Calculated properties

Sc2Cl3Br3 (R3, no. 146) by DFT (LDA) → mean atomic volume 25.8 A^3/atom
In2Ga3As5 (R3m) by PET-OMat-S (machine-learned potential) → mean atomic volume 26.2 A^3/atom